1. TiNb5B6S6 (P31m): DFT (r2SCAN) density 4.90 g/cm^3, cohesive energy of the solid 6.16 eV atom⁻¹, density of states at the Fermi level 0.21 per eV per atom
2. MgZn7C4O16 (Pm, monoclinic): DFT (r2SCAN) density 4.99 g/cm^3, energy above the convex hull of competing phases 165 meV/atom, cohesive energy of the solid 4.68 eV atom⁻¹
3. MgCu3ZnIn (R3m, rhombohedral): DFT (r2SCAN) density 7.52 g/cm^3, energy above the convex hull of competing phases -37 meV/atom, cohesive energy of the solid 3.05 eV atom⁻¹, density of states at the Fermi level 0.17 per eV per atom
4. Na2ZnCl4 (Pnma, orthorhombic): DFT (r2SCAN) density 2.40 g/cm^3, energy above the convex hull of competing phases -20 meV/atom, cohesive energy of the solid 3.07 eV atom⁻¹
5. CdGa5Te6 (Cm, monoclinic): DFT (r2SCAN) density 5.32 g/cm^3, cohesive energy of the solid 2.79 eV atom⁻¹, density of states at the Fermi level 0.272 per eV per atom
6. Y2Ru2SnC (Immm, orthorhombic): DFT (r2SCAN) density 6.99 g/cm^3, cohesive energy of the solid 5.74 eV atom⁻¹, density of states at the Fermi level 0.258 per eV per atom
7. Ca3Mg4Si4 (I4/mmm): DFT (r2SCAN) density 2.22 g/cm^3, energy above the convex hull of competing phases 36 meV/atom, cohesive energy of the solid 3.29 eV atom⁻¹, density of states at the Fermi level 0.22 per eV per atom
8. Tb2HfAl9 (P4/mmm, tetragonal): DFT (r2SCAN) density 5.60 g/cm^3, energy above the convex hull of competing phases 29 meV/atom, density of states at the Fermi level 0.23 per eV per atom
9. ThSn2O4 (I4/mmm, tetragonal): vdW-DF-cx density 7.76 g/cm^3, energy above the convex hull of competing phases 46 meV/atom
10. rocksalt ZrS: r2SCAN+rVV10 density 5.79 g/cm^3, energy above the convex hull of competing phases 299 meV/atom, cohesive energy of the solid 6.14 eV atom⁻¹, density of states at the Fermi level 0.65 per eV per atom
11. CsNaO (P4/nmm, tetragonal): DFT (r2SCAN) density 4.45 g/cm^3, energy above the convex hull of competing phases 12 meV/atom, cohesive energy of the solid 2.76 eV atom⁻¹
12. Bi2MgTiO6 (I4mm): r2SCAN+rVV10 density 7.53 g/cm^3, energy above the convex hull of competing phases 51 meV/atom, cohesive energy of the solid 5.15 eV atom⁻¹